Formula & Space group & Method & Result \\
\hline
Gd$_{2}$GeO$_{5}$ & Pnma & r²SCAN & rms displacement at 298 K (O, a) 0.081 Å; rms displacement at 298 K (O, b) 0.073 Å; rms displacement at 298 K (O, c) 0.084 Å \\
NaCaLaH6 & P3 & r²SCAN & rms displacement at 298 K (Na, c) 0.345 Å; rms displacement at 298 K (Na, perpendicular to c) 0.126 Å; rms displacement at 298 K (Ca, c) 0.100 Å; rms displacement at 298 K (Ca, perpendicular to c) 0.094 Å; rms displacement at 298 K (La, c) 0.068 Å; rms displacement at 298 K (La, perpendicular to c) 0.092 Å \\
pabstite (BaO9Si3Sn) & - & r²SCAN & rms displacement at 298 K (O, c) 0.102 Å; rms displacement at 298 K (O, perpendicular to c) 0.089 Å \\
orthorhombic Ni4 Si1 Tb1 & #65 & r²SCAN & rms displacement at 298 K (Tb, a) 0.069 Å; rms displacement at 298 K (Tb, b) 0.073 Å; rms displacement at 298 K (Tb, c) 0.083 Å; rms displacement at 298 K (Ni, a) 0.077 Å; rms displacement at 298 K (Ni, b) 0.077 Å; rms displacement at 298 K (Ni, c) 0.065 Å \\
K$_{2}$Na$_{2}$CeO$_{4}$ & C2/m & r²SCAN & rms displacement at 298 K (K, a) 0.109 Å; rms displacement at 298 K (K, b) 0.119 Å; rms displacement at 298 K (K, c) 0.126 Å; rms displacement at 298 K (Na, a) 0.127 Å; rms displacement at 298 K (Na, b) 0.102 Å; rms displacement at 298 K (Na, c) 0.111 Å \\
perovskite GdTiO$_{3}$ & - & r2SCAN+U & rms displacement at 298 K (Gd, a) 0.065 Å; rms displacement at 298 K (Gd, b) 0.072 Å; rms displacement at 298 K (Gd, c) 0.071 Å; rms displacement at 298 K (Ti, a) 0.060 Å; rms displacement at 298 K (Ti, b) 0.060 Å; rms displacement at 298 K (Ti, c) 0.060 Å \\
yttrium tritelluride & Cmcm & r2SCAN+rVV10 & rms displacement at 298 K (Y, a) 0.091 Å; rms displacement at 298 K (Y, b) 0.096 Å; rms displacement at 298 K (Y, c) 0.095 Å; rms displacement at 298 K (Te, a) 0.095 Å; rms displacement at 298 K (Te, b) 0.104 Å; rms displacement at 298 K (Te, c) 0.096 Å \\
FeSbSe & P2$_{1}$/c & r²SCAN & rms displacement at 298 K (Fe, a) 0.057 Å; rms displacement at 298 K (Fe, b) 0.057 Å; rms displacement at 298 K (Fe, c) 0.057 Å; rms displacement at 298 K (Sb, a) 0.064 Å; rms displacement at 298 K (Sb, b) 0.062 Å; rms displacement at 298 K (Sb, c) 0.064 Å \\
MgTeO$_{4}$ & P2/c & r²SCAN & rms displacement at 298 K (O, a) 0.075 Å; rms displacement at 298 K (O, b) 0.073 Å; rms displacement at 298 K (O, c) 0.070 Å \\
ZnAlAsS & R3m & r²SCAN & rms displacement at 298 K (Zn, c) 0.098 Å; rms displacement at 298 K (Zn, perpendicular to c) 0.111 Å; rms displacement at 298 K (Al, c) 0.091 Å; rms displacement at 298 K (Al, perpendicular to c) 0.090 Å; rms displacement at 298 K (As, c) 0.088 Å; rms displacement at 298 K (As, perpendicular to c) 0.085 Å \\
MgIn$_{6}$WO$_{12}$ & P$\bar{1}$ & r2SCAN+U & rms displacement at 298 K (W, a) 0.061 Å; rms displacement at 298 K (W, b) 0.059 Å; rms displacement at 298 K (W, c) 0.056 Å; rms displacement at 298 K (O, a) 0.078 Å; rms displacement at 298 K (O, b) 0.077 Å; rms displacement at 298 K (O, c) 0.077 Å \\
Ti6Si2B & P-62m & r²SCAN & rms displacement at 298 K (Ti, c) 0.063 Å; rms displacement at 298 K (Ti, perpendicular to c) 0.060 Å; rms displacement at 298 K (Si, c) 0.073 Å; rms displacement at 298 K (Si, perpendicular to c) 0.062 Å; rms displacement at 298 K (B, c) 0.064 Å; rms displacement at 298 K (B, perpendicular to c) 0.081 Å \\
Ag$_{2}$PdO$_{2}$ & Immm & r²SCAN & rms displacement at 298 K (O, a) 0.111 Å; rms displacement at 298 K (O, b) 0.126 Å; rms displacement at 298 K (O, c) 0.128 Å \\
RbF·H2O & Pnma & r²SCAN & rms displacement at 298 K (H, a) 0.212 Å; rms displacement at 298 K (H, b) 0.179 Å; rms displacement at 298 K (H, c) 0.203 Å; rms displacement at 298 K (F, a) 0.193 Å; rms displacement at 298 K (F, b) 0.148 Å; rms displacement at 298 K (F, c) 0.174 Å \\
AgMg$_{2}$InSe$_{4}$ & Cm & r2SCAN+rVV10 & rms displacement at 298 K (Ag, a) 0.201 Å; rms displacement at 298 K (Ag, b) 0.233 Å; rms displacement at 298 K (Ag, c) 0.228 Å; rms displacement at 298 K (Mg, a) 0.151 Å; rms displacement at 298 K (Mg, b) 0.137 Å; rms displacement at 298 K (Mg, c) 0.142 Å \\
PtSeS & P21/m & r2SCAN+rVV10 & rms displacement at 298 K (Pt, a) 0.104 Å; rms displacement at 298 K (Pt, b) 0.059 Å; rms displacement at 298 K (Pt, c) 0.062 Å; rms displacement at 298 K (Se, a) 0.103 Å; rms displacement at 298 K (Se, b) 0.072 Å; rms displacement at 298 K (Se, c) 0.077 Å \\